Calculated properties

## NaTaN2 (I-42d), (110) slab, 3.8 Å thick film
GGA-PBEsol results
electron affinity: 3.01 eV

## Cs2GeCl4Br2 (I4/mmm), (100) slab, 11.1 Å thick film
HSE results
electron affinity: 4.31 eV

## CsSrBiBr6 (P312), (11-20) slab, 15.3 Å thick film
r²SCAN results
electron affinity: 3.53 eV

## SrCaGe (P4/nmm), (100) surface, 12.2 Å film
TASK results
electron affinity: 1.44 eV

## SrCa2Te3 (Immm), (001) surface, 20.4 Å film
HSE results
electron affinity: 2.82 eV

## Zn2NBr (Pna21), (100) surface, 6.2 Å film
r²SCAN results
electron affinity: 3.39 eV

## Si (C2/m), (001) slab, H-terminated 12.5 Å slab
rVV10 results
electron affinity: 3.84 eV

## K2HOBr (P2_1/m), (100) slab, 6.3 Å thick film
r²SCAN results
electron affinity: 0.72 eV

## BaCuAs (I4_1md), (110) slab, 9.4 Å thick film
r²SCAN results
electron affinity: 2.59 eV

## CaMgP (I4/mmm), (100) slab, 4.1 Å thick film
HSE results
electron affinity: 2.37 eV

## tetragonal BaO2 (I4/mmm), (100) surface, 15.1 Å film
GGA-PBEsol results
electron affinity: 1.78 eV

## CaPS3 (R-3), sheet, 2-layer stack
SCAN+rVV10 results
electron affinity: 3.89 eV

## AlSiP3 (Pnma), (100) slab, 11.7 Å thick film
HSE results
remark: doubtful: the cells may differ in a second way, such as a distortion that only some of them made, so their differences needn't come from the stated change
electron affinity: 4.88 eV

## Ca2SiO4 (C2/c), (001) slab, 5.9 Å thick film
HSE results
electron affinity: 2.10 eV

## hexagonal CsVCl3 (P6_3/mmc), (11-20) slab, 10.8 Å thick film
r²SCAN results
remark: not the ground state
electron affinity: 2.59 eV

## ordered Sn0.25Si0.25Ge0.5 (Pmc2_1), (010) slab, H-terminated 7.1 Å slab
LAK results
electron affinity: 3.46 eV

## CaSe2O5 (C2/c), (001) slab, 8.0 Å thick film
GGA-PBEsol results
electron affinity: 2.79 eV

## CsPbTlCl6 (P312), (11-20) slab, 14.4 Å thick film
r²SCAN results
electron affinity: 4.87 eV

## Rb2LiAs (Cmcm), (010) surface, 8.2 Å film
HSE results
electron affinity: 1.10 eV

## Ba2MgF6 (I4/mmm), (100) surface, 6.0 Å film
WC results
electron affinity: 1.04 eV

## Pb2HgO2Cl2 (C2/m), (010) slab, 9.7 Å thick film
r²SCAN results
electron affinity: 2.93 eV

## VTeSe4 (C2/m), sheet, 1 layer thick
HSEsol results
remark: doubtful
electron affinity: 5.50 eV

## GaB2P3 (Imm2), (100) slab, 5.1 Å thick film
N12 results
electron affinity: 5.37 eV

## Mo2SSe2Te, sheet
GGA-PBEsol results
remark: doubtful
electron affinity: 3.98 eV

## TlGeSbBr6 (P312), (11-20) slab, 3.6 Å thick film
N12 results
electron affinity: 4.01 eV

## In4GaAsSb4 (Imm2), (010) slab, 9.0 Å thick film
GGA-PBEsol results
electron affinity: 4.06 eV

## Cd3Se2Te (Cc), (010) slab, 3.8 Å thick film
HISS results
electron affinity: 3.40 eV

## ScAgTe2 (P-3m1), (10-10) slab, 10.8 Å thick film
r2SCAN+D3(BJ)-ATM results
electron affinity: 4.59 eV

## CdGeTeO6 (P312), (11-20) slab, 5.1 Å thick film
r²SCAN results
electron affinity: 5.89 eV

## SiTe (Cmc2_1), sheet, 3-layer stack
r2SCAN+D3(BJ) results
electron affinity: 3.91 eV

## SrCuSb (P63/mmc), (11-20) surface, 8.9 Å film
r²SCAN results
electron affinity: 2.66 eV

## ZrS2 (Fd-3m), (001) slab, 5.1 Å thick film
r²SCAN results
electron affinity: 4.59 eV